First-principles data

DFT-LDA gives the neutral V_Se defect (next to 3 Ti) in trigonal TiMo₃Se₂Te₆ (P3m1, No. 156) (supercell of 36 atoms) a near-Fermi-level density of states (DOS, window half-width ≈ 0.4 eV) of 0.184 states/eV per atom.
SOGGA11 predicts that the neutral V_N defect (site 4 of 4) in rhombohedral Ti₄NbCN₄ (R3m, No. 160) (supercell of 40 atoms) has a near-Fermi-level density of states (DOS, window half-width ≈ 0.4 eV) of 0.402 states/eV per atom.